## adsorbed Al(CH3)2 on the Al/Ni-terminated (110) surface of NiAl at a cyclopentadienyl precoverage of 2.4 nm⁻², slab area 1.64 × 10⁻¹⁴ cm² per cell
RPBE//rev-vdW-DF2 results
remark: the same calculation in rev-vdW-DF2 missed its lab check on clean surfaces; the search may have missed a lower arrangement of the layer; the clean surface's cell may differ in width
change in E_ads with respect to the pristine surface (positive = less strongly bound): 0.55 eV

## LiNbO3-type lithium tantalate, interstitial Mg atom (Mg_i)
r2SCAN with HSE06 band edges results
remark: a lower state may be missing; a further charge may be stable
lowest stable charge state: 0.00 e